Computed values

ScAl (No. 221), He bound to the Al vacancy, He coordinated by 8 Sc and 6 Al by r²SCAN -> d_min(He-Sc) 2.87 Å, d_min(He-Al) 3.35 Å, d(He–V_Al) with the vacancy at the nearest ideal Al site 0.00 Å